{"compound": "ordered Mg₀.₅Zn₀.₅O", "space_group": "P-4m2", "method": "GGA-PBE", "remark": "doubtful: it includes the strain energy of another functional's geometry", "energy of mixing ΔE_mix (reference states: ZnO and MgO, both in space group F-43m) [meV/atom]": -12.96}
{"compound": "γ-indium(II) selenide", "space_group": "R3m", "system": "point defect Si_In (site 1 of 2), 1 in every 14 substituted", "method": "PBE+D3(BJ)", "a-axis length [Å]": 4.032, "length of lattice vector c [Å]": 24.78, "⟨d⟩ from the doped site to its 4 NNs [Å]": 2.439, "change in average atomic volume [%]": -0.722}
{"compound": "WNb₂VO₈", "space_group": "Pmmm", "method": "MACE-MPA-0 (machine-learned potential)", "remark": "doubtful: it relaxed to a cell whose proportions differ from the given one's by over 8%", "bulk modulus B [GPa]": 158}
{"compound": "Al2InF9", "space_group": "P-3m1", "method": "GGA-PBE", "volume per atom [Å³ per atom]": 14.1}
{"compound": "ordered Ta₀.₇₅Nb₀.₂₅P", "space_group": "C2", "method": "WC", "remark": "doubtful: it includes the strain energy of another functional's geometry", "formation energy [eV/atom]": -1.05}
{"compound": "ordered Zr₀.₅Ti₀.₅S₂", "space_group": "P2₁/m", "system": "(010) face, 7.5 Å thin film", "method": "GGA-PBE", "mean nearest-neighbor separation [Å]": 2.336, "vertical distance between the film's topmost and bottommost nuclei [Å]": 7.237, "shortest interatomic distance d_min [Å]": 2.225}
{"compound": "RuIr", "space_group": "P-6m2", "system": "(11-20) face, 9.5 Å thin film", "method": "GGA-PBEsol", "remark": "doubtful", "average DOS within approximately ±0.2 eV of the Fermi level [states/eV per atom]": 1.343}
{"compound": "HfTiNbN₃", "space_group": "Imm2", "system": "(010) face, 4.4 Å thin film", "method": "GGA-PBE", "vacuum work function [eV]": 2.78}
{"compound": "ordered Sn₀.₅Ge₀.₅", "space_group": "P2₁/m", "system": "(010) face, 8.8-Å-thick slab passivated with hydrogen", "method": "GGA-PBE", "electron affinity (EA) [eV]": 3.98}
{"compound": "beta-gallium monosulfide", "space_group": "P6₃/mmc", "system": "2D slab, 1L", "method": "rev-vdW-DF2", "ionization potential [eV]": 6.48, "measured": "GaS (P63/mmc): ionisation energy 6.5 eV"}
{"compound": "In₂Al₂Se₃Te₃", "system": "point defect Te_Se× (next to 1 Al and 2 In) in a sheet, 20-atom simulation cell", "method": "GGA-PBE", "remark": "doubtful", "electron affinity (EA) [eV]": 4.83}
{"compound": "FeCoPd", "space_group": "Imm2", "system": "neutral Fe-on-Co antisite, 27-atom cell", "method": "r²SCAN", "average DOS within approximately ±0.4 eV of the Fermi level [states/eV per atom]": 0.757, "spin polarization near EF [%]": -67.08, "net spin magnetic moment per cell [μB]": 46.78, "maximum local spin moment [μB]": 3.020}